DFT results

Within r²SCAN+rVV10, monolayer MoS2, after replacing 8.6 S per nm² by Cl (1.40 nm² cell) (remark: a rebuilt layer, which a real surface needn't reach) is found to have a mean Bader charge (added Cl bonded to 3 Mo) of -0.59 e and a mean Cl-Mo bond length (added Cl bonded to 3 Mo) of 2.523 Å.

Within r²SCAN+rVV10, a rearranged form of fluorinated rutile TiO2(110), with terminal F and bridging F, after replacing 3.5 O per nm² by 2 F each (surface area of 1.15 nm² per cell) (remark: a rebuilt layer, which a real surface needn't reach; sensitive to the slab's thickness) is found to have a mean Bader charge (added F bonded to 1 Ti) of -0.58 e and a mean F-Ti bond length (added F bonded to 1 Ti) of 1.748 Å.

Within r²SCAN+rVV10, hydroxylated monoclinic HfO2 (001) surface with 7.6 bridging OH/nm², after uptake of 1.9 HCl/nm² (surface area of 1.05 nm² per cell) is found to have a mean Bader charge (added H bonded to 1 O) of 0.62 e and a mean H-O bond length (added H bonded to 1 O) of 0.966 Å.

initially bare GaAs(110), after adsorbing 8.9 HF per nm² (1.35 nm² cell) was studied in r²SCAN+rVV10, where its mean Bader charge (added F bonded to 1 Ga and 1 H) equals -0.77 e, its mean F-Ga bond length (added F bonded to 1 Ga and 1 H) equals 1.945 Å and its mean F-H bond length (added F bonded to 1 Ga and 1 H) equals 1.148 Å.